[r²SCAN, against HSE06's band edges] K2CuAs (space group Cmcm), Ni on Cu's site: depth of the donor charge transition level from the CBM = 1.45 eV, acceptor charge transition level referenced to the VBM = 1.51 eV, energy separation between the deepest defect level and the nearest band edge = 0.41 eV, acceptor-related photoluminescence band maximum ħω_max = 1.19 eV, classical capture barrier = 1.41 eV
[r2SCAN] Al1 F3 (space group Pmmn): density = 2.59 g cm⁻³, energy relative to competing phases = 31 meV per atom, E_coh = 5.40 eV atom⁻¹; vs measured: Al1 F3 (R-3c): cohesive energy = 2067.5 kJ/mol, or 5.3571 eV per atom (298.15 K, enthalpy of atomisation at 298 K); Al1 F3 (trigonal, R-3c): density = 3.1 g/cm³